a learned potential, harmonic, on a structure that the potential relaxed and DFT didn't gives scandium(III) selenide (R-3, #148) a lowest optical phonon at Γ (negative if imaginary) by a learned potential of 51 cm⁻¹, a highest phonon at Γ without the LO shift by a learned potential of 353 cm⁻¹, a lowest phonon among the waves that double the cell (negative if imaginary) by a learned potential of 34 cm⁻¹, a most imaginary phonon (negative, or 0 if there is none) by a learned potential of 0 cm⁻¹, a top of the phonon spectrum by a learned potential of 353 cm⁻¹ and a mean phonon frequency by a learned potential of 171 cm⁻¹. a learned potential, harmonic, on a structure that the potential relaxed and DFT didn't gives KSrAs (P6₃/mmc, #194) (element: Sr) a lowest optical phonon at Γ (negative if imaginary) by a learned potential of 89 cm⁻¹, a highest phonon at Γ without the LO shift by a learned potential of 165 cm⁻¹, a lowest phonon among the waves that double the cell (negative if imaginary) by a learned potential of 31 cm⁻¹, a most imaginary phonon (negative, or 0 if there is none) by a learned potential of 0 cm⁻¹, a top of the phonon spectrum by a learned potential of 185 cm⁻¹ and a mean phonon frequency by a learned potential of 113 cm⁻¹.